Q: What does DFT-r2SCAN give for Tl2BaIrO6 (Pmn2_1, No. 31)?
A: The electronic DOS at the Fermi energy is 0.20 per eV per atom.

Q: What does r2SCAN+rVV10 give for KV5Te8 (C2/m, No. 12)?
A: The K 3p electron count per atom (filled states) is 6.0, the centroid of the occupied K 3p PDOS (EF = 0) is -14.96 eV, the V 3d electron count per atom (filled states) is 3.8, the centroid of the occupied V 3d PDOS (EF = 0) is -1.73 eV, the Te 5s electron count per atom (filled states) is 1.8 and the centroid of the occupied Te 5s PDOS (EF = 0) is -11.35 eV.